Calculated properties

When a nearest-neighbor Mg<sub>B</sub>–C<sub>B</sub> pair in h-BN (at the measured lattice, charge -1, spin 1/2, about C1 symmetry, nucleus: B with 3 N at 1.40 to 1.49 Å, 2.46 Å from the atom with the most spin) is calculated with PBEsol on HSE06 geometries (remark: this charge is never the stable one), the isotropic ¹¹B hyperfine coupling a is 4.73 MHz, the axial ¹¹B hyperfine coupling b (A∥ = a + 2b) is 6.40 MHz, the quadrupole coupling eQVzz/h of ¹¹B is 2.80 MHz and the net spin on the atom (in its Voronoi cell) is 0.094 electrons.